Calculated properties

## the reaction CH3CH2I* → CH3CHI* + H* on Ru(0001) precovered with 5.9 Cl per nm², 1.02 nm² cell
RPBE//rev-vdW-DF2 results
remark: not checked against measurements
reaction energy at infinite separation of the adsorbed species: 0.92 eV

## reaction AlH(CH3)2* → AlH(CH3)* + CH3* on Al-terminated RuAl(100) precovered with 2.5 acac per nm², 1.61 nm² cell, acac: acetylacetonate
rev-vdW-DF2 results
remark: this method puts whole depositions too far uphill
reaction energy at infinite separation of the adsorbed species: -0.84 eV

## reaction Co(CH3C(O)CHC(CH2)O)(acac)2* → Co(acac)2* + CH3C(O)CHC(CH2)O* on Al/Co-terminated CoAl(110), acac: acetylacetonate
r2SCAN+rVV10//rev-vdW-DF2 results
remark: this method puts whole depositions too far uphill; close to its periodic image, so may depend on the cell's size; the energy of spin polarization is rev-vdW-DF2's; the program warned about an electronic state; the slab's lower magnetic state isn't used
reaction energy at infinite separation of the adsorbed species: -1.12 eV

## hydroxylated hexagonal La2O3(0001), with 10.0 OH per nm², reaction O-H* + O-Ta(NMe2)4* → (O)2Ta(NMe2)3* + HNMe2 (later ligand exchange; following O-H* + Ta(NMe2)5 → O-Ta(NMe2)4* + HNMe2; the grafted Ta is bonded to one O of the surface), 1.20 nm² cell
ωB97M-V//r2SCAN+rVV10 results
remark: not checked against measurements
ΔE to the non-interacting products (reaction energy): 1.33 eV
reaction energy including product desorption, at the best site found: -0.50 eV
ΔE_rxn (adsorbed products, before desorption): 0.30 eV
energy needed to release the adsorbed product into the gas phase: 1.03 eV

## surface reaction NH_ads + O_ads → OH_ads + N_ads on Ir(100)
RPBE//rev-vdW-DF2 results
remark: not checked against measurements
reaction energy at infinite separation of the adsorbed species: 0.18 eV

## clean IrO2(110) slab, etch step *Ir + *OH + HF(g) → *Ir-F + H2O(g) (HF turning OH into H2O; once the site has reacted with 1 HF), 1.20 nm² cell
r2SCAN+rVV10 results
remark: not checked against measurements; a structure isn't fully relaxed; other bonds change too
ΔE_r from isolated reactants to desorbed products: 1.49 eV

## the reaction SiH2I2* → SiHI2* + H* on Si-terminated NiSi2(111) precovered with 5.2 CH2CHCH2 per nm², 1.15 nm² cell
rev-vdW-DF2 results
remark: not checked against measurements; the surface itself rearranges; the layer rearranges into a higher form than its reference, and a lower one may exist; the layer has a lower arrangement that the search missed; the search may have missed a lower arrangement of the layer
reaction energy at infinite separation of the adsorbed species: 0.14 eV

## surface reaction CHCHCHCHCH_ads → CHCHCH_ads + C2H2_ads on NiAl(100), Al termination
optB88-vdW//rev-vdW-DF2 results
remark: not checked against measurements
reaction energy at infinite separation of the adsorbed species: -0.82 eV

## amorphous La2Hf2O7, reaction La-O + HF → La-F + H-O of one molecule with one La-O bond, mean over 3 typical bonds
rev-vdW-DF2 on r2SCAN+rVV10 geometries results
remark: the same calculation in r2SCAN+rVV10 missed its lab check on reaction energies; a learned potential made the glass; the search is unsure in glasses with a metal; at some sites the attacked bond doesn't fully break
reaction energy ΔE referenced to the isolated molecule and the bare glass, negative if favorable: -0.61 eV

## Cl-terminated Si0.5Ge0.5(100)-(2×1) with one Cl per dimer atom, etch step (*Ge)2(*GeCl)SiCl + H(g) → (*Ge)2SiHCl + *GeCl• (H• breaking the Si-Ge dimer bond, from the Si side), at a site with one Si that starts bonded to Cl at 2.04, Ge at 2.38, Ge at 2.39 and Ge at 2.46 Å, whose 2.46 Å bond breaks, 1.22 nm² cell
HSE06-D3(BJ)//r2SCAN+rVV10 with a ωB97M-V cluster correction results
remark: not checked against measurements; one random arrangement of the alloy
energy change on forming the product from the separated reactants: -1.56 eV

## surface reaction CH3C(CH3)NCCH3* → CH3C(CH2)NCCH3* + H* over θ-CuAl2(101) (Al/Cu termination)
optB88-vdW//rev-vdW-DF2 results
remark: not checked against measurements
reaction energy at infinite separation of the adsorbed species: 0.11 eV

## reaction SiH2Cl2* → SiHCl2* + H* on Si-terminated Mo3Si(110) precovered with 3.7 PF3 per nm², 1.35 nm² cell
RPBE//rev-vdW-DF2 results
remark: not checked against measurements; the layer rearranges into a higher form than its reference, and a lower one may exist; an adsorbed state may be short-lived
reaction energy at infinite separation of the adsorbed species: -0.19 eV

## elementary step CHCC* → CH* + C2* on Ti5Si3(0001) with mixed Si/Ti termination
RPBE//rev-vdW-DF2 results
remark: not checked against measurements; the program warned about an electronic state; an adsorbed atom has sunk below the surface
reaction energy at infinite separation of the adsorbed species: -1.19 eV

## amorphous Si2N2O with 1.7 NH2, 3.4 OH and 3.4 NH per nm², etch step (*N)(*O)2Si(NH2) + HF(g) + NH3(g) → (*N)(*O)SiF(NH2) + *OH + NH3(g) (HF breaking the Si-O back bond, with NH3 as the proton's relay), at the Si that starts bonded to O at 1.63, O at 1.64, N at 1.71 and N at 1.72 Å, whose 1.63 Å bond breaks, 1.18 nm² cell
r2SCAN+rVV10 results
remark: not checked against measurements; one patch of a glass that a learned potential made; one site of one small amorphous model; the surface is metastable, as it has a lower form
ΔE_r for the most favorable site identified (isolated reactants → isolated products): -0.65 eV

## Si4O5N2 with an amorphous structure, reaction Si-N + H2 → Si-H + H-N of one molecule with one Si-N bond, lowest found in a search over such bonds
rev-vdW-DF2 on r2SCAN+rVV10 geometries results
remark: the same calculation in r2SCAN+rVV10 missed its lab check on reaction energies; a learned potential made the glass
reaction energy ΔE referenced to the isolated molecule and the bare glass, negative if favorable: -1.06 eV

## Cl-precovered Mo(321) (7.2 × 10¹⁴ Cl cm⁻²): H2* → 2 H*, 1.11 nm² cell
rev-vdW-DF2 results
remark: not checked against measurements
reaction energy at infinite separation of the adsorbed species: -0.98 eV